DFT results

Calculations on a surface Zn atom (bonded to 3 O; 1.4 Å below the adsorbate-free surface's top heavy atom) beside reacted SiH3(NiPr2) (split into C6H16NSi (on O) and H (on Zn)) on hydroxylated wurtzite ZnO(0001), with 5.6 bridging OH per nm² (coverage 0.92 per nm²) with r²SCAN ΔSCF on r²SCAN+rVV10 geometries (remark: its lab check passed, but had no case like this; the slab has an unscreened polarization field; the slab's own field lowers the top's lines by roughly 0.2 eV against the substrate's; other products may be lower) yield a Zn 2p3/2 binding energy shift relative to the substrate peak of 0.87 eV and an initial-state contribution to the substrate-referenced zinc 2p3/2 binding-energy shift of 0.96 eV.